ScNi4Si2 in No. 136 by r2SCAN -> G 71 GPa, Young's modulus (Y) 189 GPa
SrNi3Ga2 in P6/mmm by r2SCAN -> G 59 GPa, Young's modulus (Y) 151 GPa
CaCoB in P4/nmm by r²SCAN+rVV10 -> G 45 GPa, Young's modulus (Y) 109 GPa
CaPdGa in No. 62 by r2SCAN -> G 15 GPa, Young's modulus (Y) 42 GPa
Ag2HgGeSe2S2 in No. 5 by r2SCAN -> G 14 GPa, Young's modulus (Y) 39 GPa
SrNiSn2 in No. 63 by r²SCAN+rVV10 -> G 34 GPa, Young's modulus (Y) 87 GPa
Sc6AsS3 in No. 11 by r2SCAN -> G 49 GPa, Young's modulus (Y) 125 GPa
BaGeO3 (barium germanate) in No. 2 by r2SCAN -> G 25 GPa, Young's modulus (Y) 65 GPa